First-principles data

RPBE ΔSCF on r2SCAN+rVV10 geometries gives a surface Ti atom (bonded to 3 O, and to O and 2 Cl of the adsorbate; 1.1 Å above the adsorbate-free surface's top heavy atom) beside intact adsorbed MoOCl4 on TiN(111), with a full layer of O in the places of the next N, and H on one O in three (coverage 1.08 per nm²) (remark: its lab check passed, but had no case like this; an idealized termination; a bond of the surface opens) a core-level Ti 2p3/2 binding-energy shift (relative to the substrate's own line) of 0.25 eV.